Crystal & Symmetry & System & Method & Remark & Defect formation enthalpy ΔH$_{f}$ [eV] \\
\hline
Cd2 Hg1 S2 Se1 & P3m1, no. 156 & neutral F in an interstitial position, 24-atom supercell, referenced to the pure elements & DFT (PBE) & - & -1.27 \\
Al2 As4 Ga3 Sb1 & Cm, no. 8 & neutral Sb on the Ga site (site 1 of 3), 30-atom supercell, referenced to the pure elements & r2SCAN meta-GGA & doubtful: it includes the strain energy of another functional's geometry & 2.29 \\
zinc-blende ZnSe & F-43m & neutral Zn interstitial, 32-atom cell, Se-rich & DFT (PBE) & - & 4.05 \\
Hf1 Mn1 O3 & R3c, no. 161 & neutral vacancy on the O sublattice, 40-atom supercell, referenced to the pure elements & DFT-LDA & doubtful & 6.32 \\
PtPd2 & I4/mmm & neutral Pd vacancy, 27-atom cell, Pt-rich & PET-OMat-S (machine-learned potential) & - & 1.06 \\
In2GeSiO7 & Cm & neutral O interstitial, 33-atom cell, from the pure elements & DFT (PBE) & doubtful: it includes the strain energy of another functional's geometry & 1.97 \\
Ge2SbGaTe5 & P3m1 & neutral Te vacancy (next to 3 Ga), 36-atom cell, from the pure elements & DFT-LDA & - & 1.08 \\
ordered In$_{0.5}$Ga$_{0.5}$Te & Pm, no. 6 & neutral vacancy on the In sublattice (site 3 of 3), 24-atom supercell, referenced to the pure elements & rev-vdW-DF2 & doubtful: it includes the strain energy of another functional's geometry & 0.08 \\
ordered Si$_{0.5}$Sn$_{0.5}$ & Cm, no. 8 & neutral vacancy on the Sn sublattice (site 2 of 5), in the silicon-rich limit, using a cell of 30 atoms & DFT (PBEsol) & - & 2.03 \\
Au3 Mg2 & P$\bar{3}$m1, no. 164 & neutral vacancy on the Mg sublattice, in the magnesium-rich limit, using a cell of 30 atoms & DFT (PBEsol) & - & 1.95 \\
Al3 Ga2 In1 N6 & Cm, no. 8 & neutral vacancy on the N sublattice (site 2 of 6), 36-atom supercell, referenced to the pure elements & DFT (PBEsol) & - & 4.45 \\
ordered Sn$_{0.375}$Ge$_{0.625}$ & Amm2, no. 38 & neutral Cu in an interstitial position, in the germanium-rich limit, using a cell of 32 atoms & r2SCAN+rVV10 & doubtful: it includes the strain energy of another functional's geometry & 1.27 \\
zirconium nitride (ZrN) & P6$_{3}$/mmc, no. 194 & neutral vacancy on the Zr sublattice, in the zirconium-rich limit, using a cell of 36 atoms & SevenNet-0 (machine-learned potential) & - & 3.77 \\
Nb1 O4 V1 & P2$_{1}$/c, no. 14 & neutral vacancy on the O sublattice (next to 1 Nb and 2 V), 36-atom supercell, referenced to the pure elements & DFT (PBEsol) & - & 5.08 \\
SbSI & Pnma & neutral Sb-on-I antisite, 24-atom cell, from the pure elements & SevenNet-0+D3(BJ) (machine-learned potential) & - & 2.04 \\
magnesium orthosilicate (Mg$_{2}$SiO$_{4}$) & Fd$\bar{3}$m, no. 227 & neutral vacancy on the Mg sublattice, 28-atom supercell, referenced to the pure elements & DFT (PBEsol) & - & 8.35 \\